First-principles data

crystal & space group & case & method & remark & change in unrelaxed cleavage energy per Bi atom with respect to the pristine crystal [eV] & maximum traction under rigid separation (estimated at the r2SCAN peak-traction opening) [GPa] & estimated change in peak cohesive stress (σ_max − σ_max,pure)/σ_max,pure at the r2SCAN peak-traction opening [%] \\
\hline
aluminium nitride & P6_3mc & (10-10) cleavage with Bi replacing N atoms at the fracture plane, hexagonal wurtzite, bismuth sheet concentration 1.62 atoms per nm² or 1 for every 4 primitive 2D cells, uncharged cell, split between atomic planes spaced 1.79 Å, each surface exposing both Al and N & r2SCAN+rVV10 on r2SCAN geometries & not checked against measurements & -4.12 & 39.3 & -13.4 \\